Calculated properties

Ce3LuTe2SeS (Pm, #6) by PBEsol => ⟨d⟩ from the Ce site to its 6 NNs 2.990 Å